Crystal	Case	Theory	Remark	Electric quadrupole coupling constant C_Q of the O-17 nucleus [MHz]	Electric-field-gradient (EFG) asymmetry η
amorphous InGaZnO4 (cooled at 3 K/ps)	O atom (bonded to 1 In and 2 Ga at 1.85 to 2.10 Å), defect-free, quenched sample 2	r2SCAN meta-GGA	such values missed their lab check; a learned potential made the glass	6.06	0.05